DFT results

amorphous InGaZnO4, Ga atom (with a share of the trapped electrons; neighbours O at 1.85, 1.88 and 1.94 Å; nearest metal In at 2.69 Å; 3.0 Å from the defect) at interstitial H (charge -1; as a hydroxyl; nearest metals Ga at 2.4 Å, Zn at 2.7 Å, In at 2.7 Å, Ga at 2.9 Å and Ga at 3.0 Å) / DFT-r2SCAN (remark: a learned potential made the glass; metals trap two of the electrons, and in HSE06 such forms are almost never as stable as charge +1; includes a lasting rearrangement of the glass) / number of s electrons gained within the atom's sphere on introducing the defect: 0.10